Task: estimate the r2SCAN on HSE06 geometries result for Li at the Al position (Li_Al) in wurtzite AlN (charge 0, spin 1, about Cs symmetry, nucleus: N with 3 Al at 1.89 to 1.91 Å and 1 Li at 2.20 Å, with the most spin, mean of 2 alike).
Answer: ¹⁴N nuclear quadrupole coupling constant 4.89 MHz and spin-up minus spin-down electron count in the atom's Voronoi cell 0.671 electrons